First-principles data

DFT (LDA) predicts that IrCo2NiSi4 (Pmmm) has a density of states within about 0.2 eV of the Fermi level of 0.535 states/eV per atom.
DFT-r2SCAN predicts that Pt$_3$CuGe$_6$ (platinum copper germanide) (R-3m) (+1% [0001] uniaxial strain) has a density of states within about 0.2 eV of the Fermi level of 0.315 states/eV per atom, an energy relative to the unstrained cell of 0.845 meV/atom and a uniaxial stress, positive in tension of 1.661 GPa.
DFT-PBEsol gives NdNiAl2 (Cmcm) (+1% uniaxial strain along [001]) (remark: doubtful: the run may have ended in a false, metastable or unconverged electronic or spin state) a density of states within about 0.2 eV of the Fermi level of 2.154 states/eV per atom, a spin polarisation near the Fermi level of 72.63 % and a largest spin moment on one atom of 3.120 μB.
DFT-HSE06 predicts that hexagonal OZr (P-62m) (biaxial ε$_∥$ = +1%, (0001) plane) has a density of states within about 0.2 eV of the Fermi level of 0.025 states/eV per atom.
BEEF-vdW predicts that the Ni-Zn compound Ni$_3$Zn (I4/mmm) has a density of states within about 0.2 eV of the Fermi level of 0.901 states/eV per atom, a spin polarisation near the Fermi level of -52.98 % and a largest spin moment on one atom of 0.361 μB.
DFT-PBEsol predicts that α-CTa$_2$ (P-3m1) (under 2.5 GPa) has a density of states within about 0.2 eV of the Fermi level of 0.236 states/eV per atom and a mean Fermi velocity of 4.450 10⁵ m/s.
r²SCAN+D3(BJ) predicts that Ag$_2$SbSe$_4$Sn (P2/m) (under biaxial strain of -3.6% in the (001) plane, other dimensions fixed) has a density of states within about 0.2 eV of the Fermi level of 0.186 states/eV per atom.
DFT-r2SCAN gives the Hf-Pt compound Hf$_5$Pt$_3$ (P-4m2) a density of states within about 0.2 eV of the Fermi level of 0.647 states/eV per atom.
When unstrained Ni3Co (Fm-3m) is measured, the ordered moment is 1.9 μB (for Co, neutron diffraction). DFT-r2SCAN gives Ni3Co (P63/mmc) (+1.2% biaxial strain in the (0001) plane) a density of states within about 0.2 eV of the Fermi level of 1.307 states/eV per atom, a spin polarisation near the Fermi level of -78.80 %, a largest spin moment on one atom of 2.081 μB, an energy relative to the unstrained cell of 3.977 meV/atom and a mean in-plane stress, positive in tension of 4.985 GPa.
r²SCAN+D3(BJ) gives Ta2WS4Se2 (P3m1) a density of states within about 0.2 eV of the Fermi level of 0.571 states/eV per atom.
vdW-DF2 predicts that the Ca-Mg-Ni-Al compound Ca$_2$MgNi$_4$Al$_3$ (P-4m2) (+0.8% [001] uniaxial strain) (remark: doubtful) has a density of states within about 0.2 eV of the Fermi level of 0.589 states/eV per atom.
DFT (LDA) predicts that TiP-type AsHf (biaxial ε$_∥$ = +2%, (0001) plane) has a density of states within about 0.2 eV of the Fermi level of 0.297 states/eV per atom, an energy relative to the unstrained cell of 8.301 meV/atom and a mean in-plane stress, positive in tension of 3.607 GPa.